The (110) surface of Na2ClF [P4/mmm] (13.3 Å film) was studied in PBEsol, where its EA equals 1.38 eV.

A sulfur-for-selenium substitution (S_Se) in trigonal PdTeSe [P3m1, No. 156] (1-in-9 replacement) was studied in LDA, where its lattice parameter a equals 3.869 Å, its cell length c equals 4.822 Å, its average distance from the impurity site to the 3 nearest atoms equals 2.462 Å and its relative change in volume per atom equals -0.672 %.

A chlorine-for-selenium substitution (Cl_Se) (next to 3 Cd and 1 Zn) in trigonal CdZn₂Se₃ [P3m1, No. 156] (1-in-12 replacement) was studied in PET-OMat-S (machine-learned potential), where its ΔE_sub equals -0.01 eV.

A neutral vacancy (V_Nb) in tetragonal Nb [I4/mmm, No. 139] ((001)-oriented, in-plane biaxial strain of +1.5%, supercell size 32 atoms) was studied in r2SCAN+D3(BJ) (remark: doubtful), where its DOS near EF (about ±0.4 eV) equals 1.176 states/eV per atom.